Simulation summary

Formula & Space group & Method & Result \\
\hline
monoclinic Cd$_4$TlBiAs$_4$ (11$\bar{2}$) & P2/m, #10 & r2SCAN+rVV10 & surface energy 0.53 J/m² \\
orthorhombic chloryl fluoride (110) & P2$_1$2$_1$2$_1$, #19 & r2SCAN & surface energy 0.05 J/m² \\
tetragonal Rb$_2$SrCdI$_6$ & I4/m, #87 & r2SCAN+rVV10 & energy of formation -1.45 eV per atom \\
Au2SnMoS6 & P21/m & r2SCAN+rVV10 & density 6.39 g/cm³; energy above competing phases 304 meV/atom; cohesive energy 3.74 eV/atom; states at Fermi level 0.45 per eV per atom \\